First-principles data

Q: What does r2SCAN give for Ru4SiP (Pmn21)?
A: The density is 9.68 g/cm³, the energy above competing phases is 20 meV/atom, the cohesive energy is 5.97 eV/atom and the states at Fermi level is 0.81 per eV per atom.

Q: What does rev-vdW-DF2 give for Zr2CBr2 (R-3m)?
A: The computed band gap is 0.00 eV.

Q: What does r2SCAN+rVV10 give for In3Zr (I4/mmm)?
A: The volume is 22.1 Å³/atom.

Q: What does learned potential, on a structure that it relaxed and DFT didn't give for the Ni2SbTe(10-11) surface (P-6m2)?
A: The adsorption energy of C by a learned potential, which relaxed the structure is 3.51 eV, the adsorption energy of CH3 by a learned potential, which relaxed the structure is 0.67 eV and the adsorption energy of C less that of CH3 by a learned potential, which relaxed the structure is 2.84 eV.

Q: What does r2SCAN+D4 give for β-ZrNCl?
A: The density is 4.44 g/cm³ and the energy above competing phases is -189 meV/atom.

Q: What does r2SCAN+rVV10 give for PtPbO2 (Imma)?
A: The formation energy is -0.94 eV/atom.

Task: estimate the r2SCAN result for GaCuCl4 (P-43n).
Answer: formation energy -1.10 eV/atom

Task: estimate the r2SCAN+rVV10 result for LaMgSnSb (P4/nmm).
Answer: density 6.04 g/cm³, energy above competing phases 61 meV/atom, cohesive energy 3.86 eV/atom and states at Fermi level 0.26 per eV per atom

Task: estimate the r2SCAN result for Cu9Tl2Se6 (P422).
Answer: formation energy -0.19 eV/atom

Q: What does r2SCAN give for the PbY3B(100) surface (Pm-3m)?
A: The surface energy is 1.12 J/m2.

Task: estimate the HSE06 result for CrHg2O4 (P2/c).
Answer: computed band gap 1.88 eV

Q: What does PBE give for Ir4LiCsSi3 (P4/mmm)?
A: The magnetic moment is 0.00 μB/atom.

Task: estimate the DD-r2SCANH with spin-orbit coupling result for LiCsO (P4/nmm).
Answer: excess of the least direct gap over the band gap by DD-r2SCANH 0.12 eV

Task: estimate the VASP (PBE) result for Tl in Cu at 250 °C.
Answer: solute-vacancy binding energy 0.387 eV, solute's relaxation volume 13.7 Å³, activation energy of the solute's diffusion 1.45 eV and log10 of the solute's D in cm²/s -16.08

Q: What does r2SCAN give for Cu2Lu2Li2P3 (P-3m1)?
A: The density is 6.94 g/cm³, the energy above competing phases is 134 meV/atom, the cohesive energy is 4.25 eV/atom and the states at Fermi level is 0.15 per eV per atom.

Task: estimate the r2SCAN result for the Pd9P(010) surface (Cm).
Answer: surface energy 1.51 J/m2